First-principles data

| crystal | space group | case | theory | remark | result |
|---|---|---|---|---|---|
| ordered TiSi0.5Sn0.5 | I-4m2 | - | PET-OMat-S (machine-learned potential) | - | E_form -0.35 eV/atom |
| BaAlInO4 | P63 | - | PBEsol+D3(BJ) | - | volume per atom 16.4 Å³/atom |
| Rb2HfCl2I4 | C2/m | uniaxially strained by +1% along [100], zero transverse strain | HSE06 hybrid DFT | - | calculated minimum direct energy gap 3.427 eV |
| CoW | Pm-3m | - | HSE06 hybrid DFT | not the ground state; without LO-TO splitting | highest-frequency Γ mode without LO–TO splitting 248 1/cm |
| Y3InS | Pm-3m | - | GGA-PBEsol | - | isotropically averaged Drude plasma energy 3.175 eV; directionally averaged resistivity–mean free path product 23.58 10⁻¹⁶ Ω m²; ν_VRH 0.258; speed of sound (longitudinal, polycrystalline) 4.952 km/s; S-wave velocity of the polycrystalline material 2.829 km/s; θD from the mean sound velocity 313.9 K |
| CaPdSn | P4/nmm | on the lattice of CaNiSn | PBEsol+SOC | - | mean density of states in a window of roughly ±0.2 eV centred on EF 0.610 states/eV per atom |
| Mn2PtNi9 | P-3m1 | - | LDA (VWN) | doubtful: it includes the strain energy of another functional's geometry | ΔE_mix vs. Pm-3m MnNi3 and Pm-3m PtNi3 20.67 meV/atom |
| ordered Ta0.5Nb0.5As | Imm2 | - | rSCAN | doubtful: it includes the strain energy of another functional's geometry | E_form -0.74 eV/atom |
| Sr2In | I4/mmm | - | GGA-PBEsol | without LO-TO splitting | highest-frequency Γ mode without LO–TO splitting 108 1/cm |
| SrZn2Al2 | Fmmm | - | HSE06 hybrid DFT | - | volume per atom 20.9 Å³/atom |
| InAlSTe | Pm | - | GGA-PBEsol | - | lowest ω_opt(Γ) (< 0 if imaginary) 38.18 1/cm; average ε∞ 13.40; isotropically averaged refractive index n(λ → ∞) 3.661 |
| ordered Al0.25Ga0.75Se2 | P1 | - | r2SCAN+D3(BJ) | - | mean bond length at the Al site for 4-fold coordination 2.418 Å |
| NaNb3O8 (sodium triniobate) | C2/c | - | GGA-PBEsol | - | static relative permittivity 26.4 |
| KScPo2 | P63/mmc | - | MS2 | doubtful: it includes the strain energy of another functional's geometry | E_form -1.00 eV/atom |
| ZrPtS4 | C2/m | - | HSE06+D3(BJ) | - | highest Gamma-point phonon wavenumber of the calculated cell 375.4 1/cm |
| MgAl2Se4 | I-42m | +1.5% biaxial strain in the (001) plane | r2SCAN meta-GGA | - | strain energy Es 2.898 meV/atom; average in-plane normal stress (+ tensile, − compressive) 1.202 GPa |